DFT results

monoclinic HfO2 (space group P21/c), interstitial H next to interstitial H, charge +1, spin 1/2, about C1 symmetry, nucleus: Hf with 7 O at 2.05 to 2.26 Å, 5.64 Å from the atom with the most spin; DD-PBE0 on HSE06 geometries (remark: this charge is never the stable one); atomic spin population (Voronoi partitioning): 0.009 electrons
Si, Ir_Si center, charge 0, spin 1/2, about C3v symmetry, nucleus: Si with 4 Si at 2.35 to 2.36 Å, 6.01 Å from the atom with the most spin, mean of 3 alike; PBEsol on HSE06 geometries; atomic spin population (Voronoi partitioning): 0.018 electrons
4H-SiC, B_C-O_i associate, 4H polytype, charge +2, spin 1/2, on the quasi-cubic site of C, about Cs symmetry, nucleus: Si with 3 C at 1.84 to 1.86 Å and 1 B at 1.96 Å, 1.96 Å from the atom with the most spin, mean of 2 alike; r2SCAN on HSE06 geometries; atomic spin population (Voronoi partitioning): 0.080 electrons
low quartz (SiO2), B_Si-Cu_i associate, charge +1, spin 1/2, about C1 symmetry, nucleus: Si with 4 O at 1.60 to 1.66 Å, 3.4 Å from the atom with the most spin; PBEsol on HSE06 geometries; atomic spin population (Voronoi partitioning): 0.004 electrons
β-Si3N4 (space group P63/m), Ti on Si's site next to a vacancy of N, charge -2, spin 1/2, on the N site with 3 Si at a mean 1.74 Å, about Cs symmetry, nucleus: Si with 3 N at 1.78 to 1.81 Å, 2.57 Å from the atom with the most spin, mean of 2 alike; r2SCAN on HSE06 geometries; atomic spin population (Voronoi partitioning): 0.032 electrons